Simulation summary

Within DFT-PBEsol, the band of the Al-O stretch of O bonded to two Al and Hf (mixed with the Hf-O stretch of O bonded to two Al and Hf; one mode per cell) at the reacting site before the step O-H* + O-Hf(OH)3* → (O)2Hf(OH)2* + H2O (earlier: HfCl4 binds at O-H and loses Cl as HCl, then H2O replaces the grafted group's Cl with OH, releasing HCl (three times)) on surface-hydroxylated α-Al₂O₃(0001) with bridge-bonded OH at an areal density of 15.3 nm⁻² (1.4 nm² cell) (remark: such values missed their lab check in r2SCAN+rVV10) is found to have a vibrational frequency in the harmonic approximation of 768 cm^-1.